decomposition of surface-bound Ta(CH3O)5 to surface-bound Ta(CH3O)4 and CH3O on silicon-terminated TaSi2(10-12) by rev-vdW-DF2 -> stretched Ta-O bond length in the TS geometry (bond breaking) 2.72 Å, imaginary frequency of the transition state (magnitude, rigid slab) 52 cm⁻¹, Bader charge on the adsorbate in the transition state (net) -1.56 e, ΔZPE‡ (forward) 0.00 eV
Ta(CH3OH)(NH2)(ads) → Ta(NH2)(ads) + CH3OH(ads) on ε-TaN(10-11) (N termination) by rev-vdW-DF2 -> stretched Ta-O bond length in the TS geometry (bond breaking) 3.22 Å, imaginary frequency of the transition state (magnitude, rigid slab) 119 cm⁻¹, Bader charge on the adsorbate in the transition state (net) 0.74 e, ΔZPE‡ (forward) -0.07 eV